Computed values

Carbon at an interstitial site (C_i) in monoclinic Ga2O3 (charge state +4, free-carrier scattering neglected, defect concentration 1 × 10²⁰ cm⁻³, directionally averaged) was studied in HSE06 (partly with r2SCAN force constants) + T-matrix and Boltzmann transport (remark: the same calculation in r2SCAN missed its lab check on dopants that give free carriers; the defect's scattering is probably a little low; rough, as a distortion around the defect is nearly unstable), where its lattice thermal conductivity at 300 K (free paths limited by boundaries to 20 nm) equals 3.98 W/(m K), its lattice thermal conductivity at 300 K (free paths limited by boundaries to 100 nm) equals 5.38 W/(m K) and its lattice thermal conductivity at 300 K (free paths limited by boundaries to 1000 nm) equals 7.05 W/(m K).
Se-doped AlAs (F-43m, 6.8×10²⁰ cm⁻³, 3.12% of As sites substituted) (neutral dopants on a regular lattice, r2SCAN cell of the dopant-free crystal, SOC off) was studied in HSE06 on r2SCAN geometries (remark: not checked against measurements), where its number of free electrons per dopant equals 1 and its calculated band gap of the undoped host equals 2.086 eV.
Within ωB97M-V/C-PCM//B3LYP-D4 with no outer waters, [Cd(C2H3N3)(H2O)5]²⁺ + C2H3N3 ⇌ [Cd(C2H3N3)2(H2O)4]²⁺ + H2O in water (ligand, in any protonation state: 1,2,4-triazole) (remark: the same calculation in ωB97M-V/SMD missed its lab check) is found to have a log10 of the binding constant at 25 °C of 1.6.
An O atom (bonded to 3 Ga; 2.90 Å from the defect) at an O vacancy with one H 2.2 Å away (charge -1; as H on metal; the missing O was bonded to 3 Ga; the metals nearest to the vacant site are Ga at 1.5 Å, Ga at 1.6 Å, Ga at 2.2 Å, In at 3.2 Å and Ga at 3.4 Å) in amorphous indium gallium oxide with an atomic In:Ga ratio of 1:5 was studied in LAK on r2SCAN geometries (remark: such values missed their lab check; a learned potential made the glass; metals trap two of the electrons, and in HSE06 such forms are almost never as stable as charge +1), where its quadrupole coupling C_Q of ¹⁷O equals 5.65 MHz.
Si3Ge (P-4m2) with Te on 3.12% of the Ge sites (3.8×10²⁰ cm⁻³) (ordered alloy, periodic array of neutral dopants, at the undoped r2SCAN lattice, no spin-orbit coupling) was studied in TASK on r2SCAN geometries (remark: not checked against measurements), where its energy of the conduction valley at 0.33 of the way from Γ to Z relative to the band edge (undoped host) equals 0.254 eV and its change on doping in the energy of the conduction valley at 0.33 of the way from Γ to Z relative to the band edge equals 0.166 eV.
CF4/rutile SnO2(110), hydroxylated (terminal OH: 4.7 nm⁻², bridging OH: 4.7 nm⁻²) (molecularly adsorbed at 0.78 per nm²) was studied in HSE06-D3//r2SCAN+rVV10 (remark: not checked against measurements; depends on the slab's thickness), where its adsorption energy (negative if bound) equals -0.18 eV.
Within harmonic transition-state theory on RPBE//rev-vdW-DF2, *Ru(CH2CHCHCH2)(CO)3 → *Ru(CH2CHCHCH)(CO)3 + *H on CH2CHCHCH2*-precovered Ru(0001), 1.9 CH2CHCHCH2* nm⁻² (in-plane cell area 1.59 nm²) (remark: a ligand is bound by another atom than usual; may be too fast, as any rise to the separated fragments isn't counted) is found to have a log10 of the forward rate constant in s⁻¹ (200 °C) of 10.4, a log10 of the forward rate constant in s⁻¹ (300 °C) of 10.9 and a log10 of the forward rate constant in s⁻¹ (400 °C) of 11.2.
Within r²SCAN, an O atom (bonded to 2 In and 2 Zn; 3.45 Å from the defect) at interstitial H (charge -1; as H on metal; nearest metals In at 1.7 Å, Ga at 2.5 Å, Ga at 3.1 Å, Ga at 3.1 Å and In at 3.2 Å) in amorphous multicomponent oxide with In, Ga and Zn cations in a mole ratio of 1:2:1 (remark: not checked against measurements; a learned potential made the glass; usually not the lowest form at this charge; without the cell's charged background, about 0.2 eV higher per unit of positive charge; with the core hole its sign may differ) is found to have an initial-state O 1s binding-energy shift (relative to its element's mean in the defect-free film) of 0.31 eV and an initial-state O 1s binding-energy shift (relative to the same atom without the defect) of -0.05 eV.
Within r²SCAN, a gallium dopant on a silicon site (GaSi) in β-Si3N4 (neutral charge state with 1 unpaired electron) (remark: sensitive to a small gap between the defect's levels) is found to have an on-site force constant of Ga (softest direction) of 15.9 eV/Å², an on-site force constant of Ga (intermediate direction) of 25.3 eV/Å² and an on-site force constant of Ga (stiffest direction) of 29.7 eV/Å².
Within RPBE ΔSCF on r2SCAN+rVV10 geometries, an F atom (in F4W; bonded to W) of the adsorbed product of the step WF5* → WF4* + F* (earlier: WF6 dissociates at its bond to F) on bare Al(111) surface (areal coverage of 0.91 per square nanometer) (remark: its lab check passed, but had no case like this; not fully relaxed in its magnetic state; may be in another magnetic state; the product may have lower forms) is found to have a core-level F 1s binding energy (from the Fermi level, calibrated to one measured line) of 684.42 eV.
Within ωB97X-D3(BJ), the product complex for the gas-phase ligand-exchange reaction HfI4 + Ga(CH3)3 → Hf(CH3)I3 + Ga(CH3)2I (spin-zero state) is found to have a Hf-I distance (bond that the reaction breaks) of 2.86 Å, a Hf-I Mayer bond order (bond that the reaction breaks) of 0.68, a Ga-C distance (bond that the reaction breaks) of 4.46 Å, a Ga-C Mayer bond order (bond that the reaction breaks) of 0.00, a Hf-C distance (bond that the reaction forms) of 2.16 Å and a Hf-C Mayer bond order (bond that the reaction forms) of 1.21.
gaseous MnCpF (name: (cyclopentadienyl)fluoromanganese) was studied in CCSD(T)//ωB97X-D3(BJ) (remark: not checked against measurements; a ground state's spin is unsure; the ion may have a lower form), where its adiabatic electron affinity equals 0.28 eV and its anion vertical detachment energy equals 1.52 eV.
Within rev-vdW-DF2, atomic O on the ferromagnetic Ni(100) surface (O at its most stable site, 1.8 atoms/nm²) is found to have a height of O above the clean surface's top atoms of 0.90 Å, a distance from O to the nearest Ni of 1.94 Å, a Bader charge of O of -0.91 e and a change in the slab's magnetic moment of -0.2 μB.
Within PBEsol on HSE06 geometries, interstitial H (charge +1; 1.3 Å into the amorphous SiO2 from the interface; nearest its centre are H at 0.0 Å, O at 1.0 Å and Si at 2.3 Å) in a stack of HfO2 (monoclinic, (001) orientation) on SiO2 (amorphous) (remark: atoms' shifts narrowly missed their lab check; one small model of the interface) is found to have an initial-state Si 2p binding-energy shift caused by the defect (one atom 3.8 Å from the defect's centre) of 0.32 eV, an initial-state O 1s binding-energy shift caused by the defect (one atom 3.8 Å from the defect's centre) of 0.24 eV, an initial-state Hf 4f binding-energy shift caused by the defect (one atom 3.9 Å from the defect's centre) of 0.25 eV and an initial-state O 1s binding-energy shift caused by the defect (one atom 3.9 Å from the defect's centre) of 0.27 eV.
Within HSE06 ΔSCF on r2SCAN+rVV10 geometries, a surface Ga atom (bonded to 3 As, and to S of the adsorbate; 0.6 Å below the adsorbate-free surface's top heavy atom) beside intact adsorbed H2S on clean (110) surface of In0.5Ga0.5As (areal coverage of 0.69 per square nanometer) (remark: its lab check passed, but had no case like this; the alloy is an ordered stand-in) is found to have a core-level Ga 2p3/2 binding-energy shift (relative to the substrate's own line) of 0.10 eV.
the reaction SiF2N(CH3)2* → N(CH3)2* + SiF2* on Si-terminated ZrSi2(021) (axes c < a < b) was studied in optB88-vdW//rev-vdW-DF2 (remark: the same calculation in rev-vdW-DF2 missed its lab check), where its activation barrier from the adsorbed reactant equals 0.74 eV.